{"formula": "FeOBr", "sg": "P2/c", "case": "neutral Br vacancy, 24-atom cell, from the pure elements", "xc": "SOGGA", "remark": "doubtful: it includes the strain energy of another functional's geometry", "ΔEf [eV]": 1.25}
{"formula": "TiCuAl4", "sg": "I4/mmm, #139", "case": "neutral N interstitial (N(i)), 24-atom supercell, referenced to the pure elements", "xc": "r2SCAN", "ΔEf [eV]": -2.15}
{"formula": "MnFeAl12", "sg": "Amm2", "xc": "PBEsol", "average DOS within approximately ±0.4 eV of the Fermi level [states/eV per atom]": 0.311}
{"formula": "Ca2Pd6Sn", "sg": "P-3m1, #164", "xc": "HSE06", "average DOS within approximately ±0.2 eV of the Fermi level [states/eV per atom]": 0.290}
{"formula": "VNi", "case": "(110) slab, thickness ≈ 9 Å, indexed as {100} in the underlying cubic cell, Co substituted for the outermost Ni", "xc": "HSE06", "calculated energy band gap [eV]": 0.00}
{"formula": "ordered Sr1.5Ca0.5Zn", "case": "(110) slab, ≈8 Å thick, Ca → Y substitution at the outermost Ca sites", "xc": "PBEsol", "electron work function [eV]": 2.81}
{"formula": "YSc3Al2N6", "sg": "C2/m, #12", "case": "neutral Y-on-Sc antisite (YSc) (site 2 of 2), 36-atom supercell, referenced to the pure elements", "xc": "SevenNet-l3i5 (machine-learned potential)", "ΔEf [eV]": 0.69}
{"formula": "VS", "sg": "P-6m2, #187", "case": "(11-20) surface, 6.2-Å-thick slab", "xc": "r2SCAN", "remark": "doubtful", "total magnetic moment per atom [μB/atom]": 0.43}
{"formula": "PdAg3", "sg": "Pmmn, #59", "xc": "HSE06", "calculated energy band gap [eV]": 0.00}
{"formula": "Y2NiGe6", "sg": "Amm2, #38", "xc": "PBEsol", "average volume per atom [Å³/atom]": 18.6}
{"formula": "Zr3Mn2Au", "sg": "P4/mmm", "xc": "r2SCAN", "average volume per atom [Å³/atom]": 17.4}
{"formula": "ordered In0.5Al0.5P0.5Sb0.5", "sg": "Cc, #9", "case": "(010) surface, 8.5-Å-thick slab", "xc": "TASK", "ionisation energy [eV]": 5.27}
{"formula": "ZnCo5Al3Si6", "sg": "P31m, #157", "case": "far configuration", "xc": "r²SCAN-L", "average DOS within approximately ±0.4 eV of the Fermi level [states/eV per atom]": 0.226}
{"formula": "W2TiMoSe8", "sg": "Pmm2", "case": "neutral Se interstitial, 24-atom cell", "xc": "vdW-DF-cx", "remark": "doubtful: the cells may differ in a second way, such as a distortion that only some of them made, so their differences needn't come from the stated change", "average DOS within approximately ±0.4 eV of the Fermi level [states/eV per atom]": 0.351}
{"formula": "CdSnO3", "sg": "Pnma, #62", "case": "Au incorporated on the Cd sublattice (AuCd), on 1 of 8 sublattice sites", "xc": "r2SCAN", "total spin moment ms of the cell [μ_B]": 1, "highest spin magnetic moment among all atomic sites [μ_B]": 0.500}
{"formula": "In2MnZnF6", "sg": "Fm-3m, #225", "case": "Ga incorporated on the Mn sublattice (GaMn), on 1 of 4 sublattice sites", "xc": "PBEsol+DMFT", "largest screened d-shell local moment in the paramagnetic phase [μ_B]": 4.912, "max. instantaneous d moment [μ_B]": 4.921}
{"formula": "In", "sg": "I4/mmm", "case": "Hg substituting for In, 1 in 32", "xc": "r2SCAN", "average nearest-neighbor distance at the 12-coordinate dopant site [Å]": 3.324, "per-atom volume change ΔV/V0 [%]": -0.198}
{"formula": "Fe4Pt2Pd2Ni", "case": "(100) film, about 11 Å thick (on the ordered crystal's own axes), with Co for the outermost Pd", "xc": "HSE06", "total magnetic moment per atom [μB/atom]": 1.87}
{"formula": "B6As5Sb", "sg": "Pm, #6", "case": "neutral As vacancy (VAs) (site 1 of 5), 48-atom supercell, referenced to the pure elements", "xc": "LDA", "remark": "doubtful: it includes the strain energy of another functional's geometry", "ΔEf [eV]": 5.95}
{"formula": "CsTlO2", "sg": "R-3m, #166", "xc": "PBEsol", "bulk elastic modulus [GPa]": 79}
{"formula": "CaMo2O4", "sg": "Imma, #74", "case": "vanadium incorporated on the Mo sublattice, on 1 of 8 sublattice sites", "xc": "r²SCAN+rVV10", "total spin moment ms of the cell [μ_B]": 1, "highest spin magnetic moment among all atomic sites [μ_B]": 1.633}
{"formula": "Ta2W", "case": "(001) slab, ≈10 Å thick, Ta → Ti substitution at the outermost Ta sites", "xc": "PBEsol+DMFT", "largest screened d-shell local moment in the paramagnetic phase [μ_B]": 0.115, "max. instantaneous d moment [μ_B]": 1.619, "mass enhancement m*/m": 1.070}
{"formula": "LaLuO3", "sg": "P3m1, #156", "case": "(11-20) surface, 3.7-Å-thick slab", "xc": "HSE06@PBE", "electron affinity χ [eV]": 1.37}
{"formula": "MgHf2Zr", "sg": "P4mm", "case": "(110) surface, 4.4 Å film", "xc": "r2SCAN", "electron work function [eV]": 3.68}
{"formula": "thortveitite-type In2Ge2O7", "sg": "C2/m, #12", "case": "Ag incorporated on the In sublattice (AgIn), on 1 of 6 sublattice sites", "xc": "PBEsol", "substitutional energy [eV]": 5.11}
{"formula": "Au3Cu2Zn3", "sg": "P-62m, #189", "case": "Pd incorporated on the Au sublattice (PdAu), on 1 of 9 sublattice sites", "xc": "r2SCAN", "substitutional energy [eV]": -0.60}
{"formula": "MnCo3", "sg": "I4/mmm, #139", "case": "(100) surface, 6.9-Å-thick slab", "xc": "r2SCAN", "total magnetic moment per atom [μB/atom]": 2.25}
{"formula": "PbBAsO5", "sg": "P31", "case": "neutral B interstitial, 24-atom cell", "xc": "PBEsol", "total spin moment ms of the cell [μ_B]": 1, "highest spin magnetic moment among all atomic sites [μ_B]": 0.259}
{"formula": "Sr2MgBi2", "sg": "Cmc21, #36", "xc": "r2SCAN", "average electron effective mass [m_e]": 0.09}
{"formula": "InCu3O2", "sg": "Ibam, #72", "case": "neutral Cu-on-In antisite (CuIn), 36-site supercell", "xc": "PBEsol", "average DOS within approximately ±0.4 eV of the Fermi level [states/eV per atom]": 0.148}
{"formula": "WMo", "sg": "R3", "case": "neutral O interstitial, 32-atom cell", "xc": "HSE03", "average DOS within approximately ±0.4 eV of the Fermi level [states/eV per atom]": 0.440}
{"formula": "ZrRu6P4", "sg": "P-6m2", "case": "neutral P vacancy (6-fold site), 33-atom cell, from the pure elements", "xc": "PET-OMat-S (machine-learned potential)", "ΔEf [eV]": 4.04}